Calculated properties

With DFT (PBEsol), we obtain for a (100)-oriented surface of monoclinic HfO2 [P21/c] (15.1 Å thick) a specific surface energy of 1.79 J/m².
With PET-OMat-S (machine-learned potential), we obtain for the (11-20) surface of HfTa3C2As2 [P3m1] (8.3 Å film) a specific surface energy of 2.08 J/m².
With DFT-LDA, we obtain for a (001)-oriented surface of Bi2O2Se [C2/c] (8.6 Å thick) a specific surface energy of 0.61 J/m².
Calculations on the (0001) surface of Co2Ga2Sn [P-3m1] (14.6 Å film) with DFT-LDA (remark: doubtful: it includes the strain energy of another functional's geometry) yield a specific surface energy of 1.73 J/m².
With PET-MAD-S 1.6 (machine-learned potential), we obtain for a (001)-oriented surface of MgZr2N3 [Pnma] (4.8 Å thick) a specific surface energy of 2.92 J/m².
With hybrid DFT (HSE06), we obtain for a (100)-oriented surface of Sr2Ag2In [C2/c] (15.4 Å thick) (remark: doubtful: it includes the strain energy of another functional's geometry) a specific surface energy of 0.54 J/m².
With r2SCAN+SOC, we obtain for a (010)-oriented surface of NaHgSe [C2/m] (8.0 Å thick) (remark: doubtful: it includes the strain energy of another functional's geometry) a specific surface energy of 0.24 J/m².
With HISS, we obtain for a (11-20)-oriented surface of CoNiCu3 [R3m] (3.7 Å thick) (remark: doubtful: it includes the strain energy of another functional's geometry) a specific surface energy of 1.42 J/m².
With DFT (r2SCAN), we obtain for a (10-10)-oriented surface of MgVN2 [R-3m] (5.8 Å thick) a specific surface energy of 2.47 J/m².
Calculations on the (10-10) surface of TiNi2Si6 [P-3m1] (9.6 Å film) with hybrid DFT (HSE06) (remark: doubtful: it includes the strain energy of another functional's geometry) yield a specific surface energy of 1.53 J/m².
Calculations on a (001)-oriented surface of GdP5 [P21/m] (15.5 Å thick) with DFT (PBEsol) (remark: doubtful: the cells may differ in a second way, such as a distortion that only some of them made, so their differences needn't come from the stated change) yield a specific surface energy of 1.12 J/m².
Calculations on a (10-11)-oriented surface of omega-Ti (6.8 Å thick) with SevenNet-l3i5 (machine-learned potential) (remark: doubtful) yield a specific surface energy of 1.04 J/m². Experimentally, Ti (phase not stated) has a mean surface energy of 1.69 J/m² (solid-vapor, at the melting point).